Simulation summary

compound & symmetry & case & theory & remark & result & lab value \\
\hline
strontium trisulfide(010) slab & Aea2 & film 4.0 angstroms in thickness & DFT-HSE06 & - & mean nearest-neighbour distance 2.304 angstrom; extent of the slab's atomic coordinates along the surface normal 2.579 angstrom; separation of the closest pair of atoms 2.078 angstrom & - \\
LiLa$_2$AuO$_2$Te$_2$ & P$\bar{4}$m2 & neutral Au-on-Te antisite, 32-atom host supercell & DFT-r2SCAN & doubtful & cell spin magnetic moment 0.334 μ_B; maximum site-projected spin moment 0.026 μ_B & - \\
bcc wolfram & - & Pt substitutional (Pt$_{W}$), 1 out of 32 & DFT (LDA) & doubtful & substitutional energy 0.86 eV & - \\
chromic iodide & P$\bar{3}$1m & neutral vacant Cr site (Va$_{Cr}$), 24 atoms/cell & r²SCAN0 & - & calculated max. energy gap near E$_F$ 1.184 eV; cell spin magnetic moment 12 μ_B; maximum site-projected spin moment 3.403 μ_B & undoped CrI3 (phase not stated): optical gap = 1.3 eV (single crystal, 1.5 K, absorption edge, in saturating magnetic field, optical absorption) \\
Ba3SrTa2O9 & P-3m1 & Rb substituting for Ba (12-fold site), 11.1% Rb & DFT-r2SCAN & - & cell spin magnetic moment 1 μ_B; maximum site-projected spin moment 0.118 μ_B & - \\
AlCo$_2$Si$_2$ & P$\bar{3}$m1 & Na incorporated on the Si sublattice (Na$_{Si}$), doped with 25% sodium & rSCAN & - & density of electronic states g(E) within roughly 0.4 eV on either side of the Fermi level 0.606 states/eV per atom & - \\
AgCrTi$_2$(110) slab & P4/mmm & film 8.5 angstroms in thickness & r²SCAN+rVV10 & - & density of electronic states g(E) within roughly 0.2 eV on either side of the Fermi level 0.947 states/eV per atom & - \\
PrRu2Ge2 & I4/mmm & - & DFT-PBEsol & - & density of electronic states g(E) within roughly 0.4 eV on either side of the Fermi level 1.472 states/eV per atom; spin polarization near the Fermi level 64.31 %; maximum site-projected spin moment 2.042 μ_B & - \\